Computed values

At the TASK on r2SCAN+rVV10 geometries level, 2H-MoSe2 (space group P63/mmc) with Sb replacing 1% of the Se atoms (3.2×10²⁰ cm⁻³) (bulk layered crystal, periodic array of neutral dopants, at the undoped r2SCAN+rVV10 lattice, no spin-orbit coupling) (remark: not checked against measurements) shows a zone-folding-corrected Fermi velocity ratio vF(doped)/vF(undoped band) of 0.92, a Fermi-surface spectral weight of the unfolded band of 85 %, a Sb contribution to the band at the Fermi level of 3.8 % and a projection of the pristine host band onto the atom the dopant replaces, at the Fermi surface of 0.3 %.
At the TASK on r2SCAN geometries level, 3C-SiC (F-43m) with Pb on 1.56% of the C sites (7.6×10²⁰ cm⁻³) (periodic array of neutral dopants, at the undoped r2SCAN lattice, no spin-orbit coupling) (remark: not checked against measurements) shows a CB group velocity divided by that of the pristine host, corrected for supercell folding and taken at the level one electron per impurity atom would reach of 1.01, a spectral weight retained by the unfolded CB at the energy that one electron per dopant would fill it to of 85 %, a relative Pb weight in conduction-band states at the one-electron-per-dopant filling level of 3.4 % and a host CB weight on the substitution site before doping (at EF for one electron per dopant) of 0.4 %.
At the DFT (r2SCAN) level, Ge-substituted BP (F-43m, 1.56% Ge occupancy on the B site, 6.7×10²⁰ cm⁻³) (periodic array of neutral dopants, at the undoped r2SCAN lattice, no spin-orbit coupling) (remark: not checked against measurements) shows a zone-folding-corrected Fermi velocity ratio vF(doped)/vF(undoped band) of 1, a Fermi-surface spectral weight of the unfolded band of 88 %, a Ge contribution to the band at the Fermi level of 4.1 % and a projection of the pristine host band onto the atom the dopant replaces, at the Fermi surface of 0.6 %.
According to TASK on r2SCAN geometries, orthorhombic MgZnO2 (Pmc2₁) doped with Al at 3.12% of the Mg sites, i.e. 6.6×10²⁰ Al per cm³ (ordered alloy, periodic array of neutral dopants, at the undoped r2SCAN lattice, no spin-orbit coupling) (remark: not checked against measurements) has a zone-folding-corrected Fermi velocity ratio vF(doped)/vF(undoped band) of 1, a Fermi-surface spectral weight of the unfolded band of 98 %, an Al contribution to the band at the Fermi level of 0.6 % and a projection of the pristine host band onto the atom the dopant replaces, at the Fermi surface of 0.3 %.
At the LAK on r2SCAN geometries level, substitutionally Mo-doped Zn2SnO4 (P4122) (12.5% of Zn sites, 3.1×10²¹ cm⁻³) (periodic array of neutral dopants, site beside 6 O, at the undoped r2SCAN lattice, no spin-orbit coupling) (remark: not checked against measurements) shows a zone-folding-corrected Fermi velocity ratio vF(doped)/vF(undoped band) of 0.89, a Fermi-surface spectral weight of the unfolded band of 94 %, a Mo contribution to the band at the Fermi level of 3.2 % and a projection of the pristine host band onto the atom the dopant replaces, at the Fermi surface of 2.0 %.
According to TASK on r2SCAN geometries, anatase TiO2 (I41/amd) with Zr/(Zr+Ti) = 6.25% (1.8×10²¹ cm⁻³) (periodic array of neutral dopants, at the undoped r2SCAN lattice, no spin-orbit coupling) (remark: not checked against measurements) has a CB group velocity divided by that of the pristine host, corrected for supercell folding and taken at the level one electron per impurity atom would reach of 1.02, a spectral weight retained by the unfolded CB at the energy that one electron per dopant would fill it to of 93 %, a relative Zr weight in conduction-band states at the one-electron-per-dopant filling level of 0.5 % and a host CB weight on the substitution site before doping (at EF for one electron per dopant) of 6.0 %.
According to TASK on r2SCAN geometries, Be-doped Si3Ge (P-4m2, 2.08% of Si sites substituted, 7.5×10²⁰ cm⁻³) (ordered alloy, periodic array of neutral dopants, site beside 2 Si and 2 Ge, at the undoped r2SCAN lattice, site symmetry mm2, no spin-orbit coupling) (remark: not checked against measurements; another form is close in energy, and other methods may prefer it) has a zone-folding-corrected Fermi velocity ratio vF(doped)/vF(undoped band) of 0.95, a Fermi-surface spectral weight of the unfolded band of 82 %, a Be contribution to the band at the Fermi level of 4.9 % and a projection of the pristine host band onto the atom the dopant replaces, at the Fermi surface of 1.4 %.
According to r2SCAN on r2SCAN+rVV10 geometries, γ-InSe (R3m) doped with P on 6.25% of the Se sites (1.1×10²¹ cm⁻³) (bulk layered crystal, periodic array of neutral dopants, site beside 3 In (in its layer's lower half, along z), at the undoped r2SCAN+rVV10 lattice, site symmetry 3m, no spin-orbit coupling) (remark: not checked against measurements; another form is close in energy, and other methods may prefer it; the mass is rough, as the band is strongly mixed) has a zone-folding-corrected Fermi velocity ratio vF(doped)/vF(undoped band) of 0.97.
At the HSE06 on r2SCAN geometries level, AlP (F-43m) with Si on 3.12% of the Al sites (7.6×10²⁰ cm⁻³) (periodic array of neutral dopants, at the undoped r2SCAN lattice, no spin-orbit coupling) (remark: not checked against measurements) shows a zone-folding-corrected Fermi velocity ratio vF(doped)/vF(undoped band) of 0.97, a Fermi-surface spectral weight of the unfolded band of 94 %, a Si contribution to the band at the Fermi level of 5.4 % and a projection of the pristine host band onto the atom the dopant replaces, at the Fermi surface of 1.7 %.
According to LAK on r2SCAN geometries, GaN (P63mc) with Al on 1.39% of the Ga sites (6.1×10²⁰ cm⁻³) (periodic array of neutral dopants, at the undoped r2SCAN lattice, no spin-orbit coupling) (remark: not checked against measurements) has a CB group velocity divided by that of the pristine host, corrected for supercell folding and taken at the level one electron per impurity atom would reach of 1, a spectral weight retained by the unfolded CB at the energy that one electron per dopant would fill it to of 100 %, a relative Al weight in conduction-band states at the one-electron-per-dopant filling level of 0.2 % and a host CB weight on the substitution site before doping (at EF for one electron per dopant) of 0.5 %.
At the LAK on r2SCAN geometries level, Zn2SnO4 (P4122) with Hf on 6.25% of the Zn sites (1.5×10²¹ cm⁻³) (periodic array of neutral dopants, site beside 6 O, at the undoped r2SCAN lattice, site symmetry 2, no spin-orbit coupling) (remark: not checked against measurements; another form is close in energy, and other methods may prefer it) shows a zone-folding-corrected Fermi velocity ratio vF(doped)/vF(undoped band) of 0.93, a Fermi-surface spectral weight of the unfolded band of 96 %, a Hf contribution to the band at the Fermi level of 1.8 % and a projection of the pristine host band onto the atom the dopant replaces, at the Fermi surface of 0.9 %.
At the TASK on r2SCAN geometries level, N-substituted ZnTe (F-43m, 3.12% N occupancy on the Te site, 5.6×10²⁰ cm⁻³) (periodic array of neutral dopants, at the undoped r2SCAN+rVV10 lattice, no spin-orbit coupling) (remark: not checked against measurements) shows a zone-folding-corrected Fermi velocity ratio vF(doped)/vF(undoped band) of 0.95, a Fermi-surface spectral weight of the unfolded band of 90 %, a N contribution to the band at the Fermi level of 1.0 % and a projection of the pristine host band onto the atom the dopant replaces, at the Fermi surface of 2.6 %.
At the TASK on r2SCAN geometries level, 4H-SiC (P63mc) with Mg on 6.25% of the C sites (3.0×10²¹ cm⁻³) (periodic array of neutral dopants, site beside 4 Si (quasi-cubic), at the undoped r2SCAN lattice, site symmetry 1, no spin-orbit coupling) (remark: not checked against measurements; the structure may be peculiar to so small a cell; another form is close in energy, and other methods may prefer it) shows a normalised unfolded VB group velocity vs. the undoped VB, at the one-hole-per-dopant Fermi level of 0.75, a retained spectral weight of the unfolded valence band at the energy corresponding to one hole per dopant of 61 %, a magnesium share of the valence band at the level one hole per dopant would reach of 0.1 % and a valence-band character on the replaced host atom in the undoped crystal at the one-hole-per-dopant Fermi level of 4.4 %.
According to LAK on r2SCAN+rVV10 geometries, P-3m1 HfS2 doped with 1.7×10^21 cm^-3 Cl on S sites (5.56% substitution) (bulk layered crystal, periodic array of neutral dopants, at the undoped r2SCAN+rVV10 lattice, no spin-orbit coupling) (remark: not checked against measurements) has a zone-folding-corrected Fermi velocity ratio vF(doped)/vF(undoped band) of 0.93, a Fermi-surface spectral weight of the unfolded band of 96 %, a Cl contribution to the band at the Fermi level of 0.8 % and a projection of the pristine host band onto the atom the dopant replaces, at the Fermi surface of 1.4 %.